rev-vdW-DF2 gives the elementary step CH₃CH(CH₃)OH* → CH₃CH(CH₃)O* + H* on Cl-covered Ru(0001) with 5.9 preadsorbed Cl atoms per nm² (slab area 1.02 × 10⁻¹⁴ cm² per cell) a dTS(O-H), breaking bond of 1.46 Å, an abs(ν_imag) at the TS, rigid slab of 1118 cm^-1, a q_Bader(ads) at the TS of -0.31 e and a ZPE difference between transition state and initial state of -0.21 eV.
rev-vdW-DF2 gives the reaction HCOOH* + I* → HCOO* + HI* on Mo(110) precovered with 5.3 I per nm² (slab area 1.12 × 10⁻¹⁴ cm² per cell) (remark: the layer rearranges into a higher form than its reference, and a lower one may exist) a dTS(O-H), breaking bond of 2.13 Å, a H-I separation at the saddle point for the nascent bond of 1.68 Å, an abs(ν_imag) at the TS, rigid slab of 66 cm^-1, a q_Bader(ads) at the TS of -0.73 e and a ZPE difference between transition state and initial state of -0.14 eV.
rev-vdW-DF2 gives the reaction CH3CH2OH* → CH3CH2O* + H* on Ir(111) precovered with 7.8 CO per nm² (1.03 nm² cell) (remark: the layer rearranges into a higher form than its reference, and a lower one may exist) a dTS(O-H), breaking bond of 1.46 Å, an abs(ν_imag) at the TS, rigid slab of 890 cm^-1, a q_Bader(ads) at the TS of -0.14 e and a ZPE difference between transition state and initial state of -0.21 eV.
rev-vdW-DF2 gives the reaction CH2OH* → HCHO* + H* on Al/Cu-terminated θ-CuAl2(101) a dTS(O-H), breaking bond of 1.40 Å, an abs(ν_imag) at the TS, rigid slab of 1241 cm^-1, a q_Bader(ads) at the TS of -1.46 e and a ZPE difference between transition state and initial state of -0.19 eV.